Simulation summary

TPSS gives alpha-titanium trichloride (space group R-3) (on the lattice of VCl3) a density of states N(E) averaged over approximately E<sub>F</sub> ± 0.2 eV of 0.507 states/eV per atom, a near-E<sub>F</sub> spin polarization of 100 % and a maximum spin magnetic moment on a single atom of 0.839 Bohr magnetons.
PBEsol predicts that Ni<sub>2</sub>Pt<sub>2</sub>Co<sub>3</sub>Fe<sub>3</sub> (space group Pm) has a density of states N(E) averaged over approximately E<sub>F</sub> ± 0.2 eV of 0.878 states/eV per atom, a near-E<sub>F</sub> spin polarization of -56.76 % and a maximum spin magnetic moment on a single atom of 2.781 Bohr magnetons.